Simulation summary

* rhombohedral K2ZnS2O6 (R-3m): DFT-PBE hole eff. mass (directional harmonic avg.) 6.458 m_e
* trigonal HfTiTe4 (P-3m1), neutral Ti antisite on the Te site (next to 3 Hf), 24-atom simulation cell: LDA+U N(E) within ~0.4 eV of EF 0.586 states/eV per atom
* monoclinic CaPbHfTiO6 (Pm): DFT-PBEsol Hill-averaged shear modulus GH 46.93 GPa, aggregate Young's modulus Y (VRH) 124.8 GPa, highest phonon frequency at q = 0 for the cell used in the calculation 775.5 cm⁻¹, Hill-averaged Poisson ratio 0.330, longitudinal wave velocity of the polycrystalline aggregate 5.038 km/s, polycrystalline transverse sound velocity 2.540 km/s
* monoclinic SnGe2N4 (P2_1/m), (010) face, t_film = 8.1 Å: DFT-PBE E_vac − E_CBM 5.6 eV
* tetragonal InGa2N3 (I-4m2), Ge incorporated on the Ga sublattice, (001) biaxial strain ε∥ = +2% (ordered-cell indexing), 1 of 10 sublattice sites: DFT-r2SCAN (remark: doubtful: it includes the strain energy of another functional's geometry) substitution energy E_sub 1.6 eV
* ScCd3 (P63/mmc), (0001) surface, 9.6 Å film: DFT-r2SCAN E_vac − EF 4.0 eV
* monoclinic InAu7O4 (C2/m), neutral interstitial O, 36-atom simulation cell: DFT-r2SCAN calculated width of the largest electronic gap close to EF 0.525 eV, calculated HOMO-LUMO energy gap ΔEHL 0.525 eV
* tetragonal YScInN3 (I4mm), O incorporated on the N sublattice (next to 4 In, 1 Sc and 1 Y), with 6.67% oxygen: DFT-PBEsol lattice parameter a 3.330 angstrom, c-axis lattice parameter 13.82 angstrom, ⟨dNN⟩ (dopant site, 6-fold coordination) 2.386 angstrom, change in average atomic volume -0.079 %